First-principles data

| Formula | System | Method | Remark | Transition level above valence band of amorphous Si3N4 (0/-1) [eV] | Transition level below conduction band of amorphous Si3N4 (0/-1) [eV] | Transition level above valence band of amorphous SiO2 (0/-1) [eV] | Transition level below conduction band of amorphous SiO2 (0/-1) [eV] |
|---|---|---|---|---|---|---|---|
| DB_N (Si–N–Si site) in the vicinity of the SiO2-on-Si3N4 interface | 6.0 Å from interface 2 on the amorphous Si3N4 side | hybrid DFT (HSE06) | one site in one model; this method missed its lab check | 1.36 | 3.08 | 3.70 | 3.77 |